Q: What does r2SCAN (VASP, relaxed, arrangements: 3, test path: True) give for Sb hopping along Si³⁺-O-Si⁴⁺ at a Si(110)/SiO2 interface, model A (across 19: Si-O-Si 143°) at -1.2% strain?
A: The hopping barrier is 0.21 eV.

Q: What does PET-MAD (a learned potential) give for the N atom diffusing along Si(0)–Si(II)–O at the model B (111) Si–SiO2 interface (entry 20, 2.34 Å Si–Si bond, 134° Si–O–Si angle)?
A: The hopping barrier is 4.60 eV.

Q: What does HSE06 give for a single H hop via Si⁰-Si²⁺-O (q = +1, Si(111)/SiO2 interface, model A, entry no. 8, r(Si-Si) = 2.41 Å, θ(Si-O-Si) = 130°)?
A: The hopping barrier is 1.99 eV.

Task: estimate the HSE06 (VASP, on relaxed structures, hybrid on mesh: True) result for Si diffusion at the SiO2/Si(111) interface via the O–Si⁴⁺–O path (model A, hop around site 16, ∠Si–O–Si = 139° and 152°).
Answer: hopping barrier 2.54 eV

Task: estimate the HSE06 (VASP, on relaxed structures, arrangements: 3, mesh: 1, relaxer: hse06, test path: True) result for Ge hopping along O-Si⁴⁺-O at a Si(110)/SiO2 interface, model D (around 9: Si-O-Si 127° and 125°).
Answer: hopping barrier 1.04 eV

Task: estimate the HSE06 result for the Si⁰→Si¹⁺→O diffusion step of boron at the (110)-oriented Si/SiO2 boundary (interface model B, entry no. 29, Si–Si = 2.41 Å, Si–O–Si = 133°).
Answer: hopping barrier 0.38 eV

Q: What does HSE06 give for O hopping along O-V(for Si⁴⁺)-CH2(for O) in amorphous SiO2 with an oxygen vacancy (around 58: Si-O-Si 127° and 158°)?
A: The hopping barrier is 0.44 eV.

Task: estimate the HSE06 (CP2K, on relaxed structures, arrangements: 3, auxiliary basis: admm-tz2p, mesh: 1, test path: True) result for As migration at the rough Si(001)–SiO2 boundary (pathway Si2+–NH–Si4+, O replaced by NH, across 6, θ(Si–O–Si) = 132°).
Answer: hopping barrier 1.70 eV

Task: estimate the HSE06 result for O hopping along Sn(for Si¹⁺)-Se(for O)-Ge(for Si⁴⁺) at a Si(111)/SiO2 interface, model C (across 20: Si-O-Si 135°) (remark: the structure didn't stay intact).
Answer: hopping barrier 0.8 eV

Task: estimate the HSE06 (CP2K, on relaxed structures, arrangements: 3, mesh: 1, spin orbit: False, test path: True) result for arsenic diffusion via the Si⁰–Si²⁺–O pathway at a rough SiO2/Si(001) interface (entry 27: d(Si–Si) = 2.45 Å, ∠Si–O–Si = 142°).
Answer: hopping barrier 2.20 eV

Task: estimate the HSE06 (VASP, on relaxed structures, arrangements: 3, mesh: 4) result for the carbon diffusion step along Si(2+)-O-Si(4+) at a rough SiO2-on-Si(001) interface (across 26, Si-O-Si angle 159 degrees).
Answer: hopping barrier 0.31 eV

Q: What does r2SCAN (VASP, relaxed, arrangements: 3, spin orbit: False, test path: True) give for Se hopping along O-Si⁴⁺-O at a Si(001)/SiO2 interface, model A (around 21: Si-O-Si 144° and 139°) at +0.2% strain?
A: The hopping barrier is 0.29 eV.